Computed values

1. ErCuSn (P63/mmc), (20-21) surface, ending in Er over Sn: r2SCAN work function 3.73 eV
2. α-bismuth orthoniobate, (010) surface, a half-occupied layer of Bi termination above O, from the bulk band edges: r2SCAN ionization energy 5.34 eV